rhombohedral Al4CuPt3 [R3], Sn incorporated on the Al sublattice (SnAl) (next to 1 Cu and 6 Pt), doped with 25% tin
functional: LDA
density of states within about 0.4 eV of the Fermi energy: 0.296 states/eV per atom